First-principles data

| compound | space group | case | functional | result |
|---|---|---|---|---|
| V4W5 | #12 | - | r²SCAN+SOC | density of states N(E) averaged over approximately EF ± 0.2 eV 0.690 states/eV per atom |
| ScNi4As2 | #136 | (001) surface plane, film thickness 9.3 Å | HISS | E_vac − EF 4.75 eV |
| In3GaSe4 | #8 | - | LDA | computed largest gap near EF 0.302 eV; computed energy gap between occupied and unoccupied states 0.302 eV |
| YIn6 | - | film with its surfaces parallel to the (100) planes, thickness ≈ 10 Å, Ga substituted for the outermost In | HSE06 | density of states N(E) averaged over approximately EF ± 0.2 eV 0.372 states/eV per atom |